FeNi<sub>3</sub>Si<sub>2</sub> (Pmc2<sub>1</sub>)
functional: r2SCAN
ρ<sub>calc</sub>: 7.37 g/cc
energy relative to competing phases: 37 meV per atom
cohesive energy: 5.08 eV atom⁻¹
density of states at the Fermi energy: 0.50 per eV per atom

Co<sub>3</sub>Cs<sub>2</sub>FeTe<sub>4</sub>(102) surface (P1)
functional: r2SCAN
surface formation energy: 0.25 J/m²

FeMoO4 (#109)
functional: r2SCAN+U
ΔH<sub>f</sub>: -1.83 eV atom⁻¹
observed: FeMoO4 (phase not stated): formation enthalpy -1.86 eV/atom (298 K)

AlCuNiSc(110) surface (F-43m), non-spin-polarized
functional: r2SCAN
work function Φ: 3.83 eV

AlAuO<sub>6</sub>W (P222)
functional: r2SCAN
net spin moment: 0.00 Bohr magnetons per atom

Fe<sub>2</sub>NiO<sub>6</sub>Si (P-3)
functional: r2SCAN+U
net spin moment: 0.00 Bohr magnetons per atom

Ca<sub>2</sub>Cu<sub>2</sub>Te<sub>3</sub> (P-3m1)
functional: r2SCAN
computed band gap: 0.86 eV

ScRuSn2 (Cmce)
functional: r2SCAN
ΔH<sub>f</sub>: -0.50 eV atom⁻¹